compound, space group, system, method, result
Cd4Hg2SeTe5, P3m1, -2.4% biaxial strain in the (0001) plane, PBEsol, lattice parameter a 4.444 Å; c lattice constant 22.75 Å; crystallographic density D_x 6.692 g/cm³; mean NN distance 2.749 Å; shortest center-to-vertex distance in the Se coordination polyhedron 2.652 Å; maximum distance from Se to its first-shell neighbors 2.679 Å
titanium indium oxide TiInO3, No. 161, -, SevenNet-l3i5 (machine-learned potential), K_0 68 GPa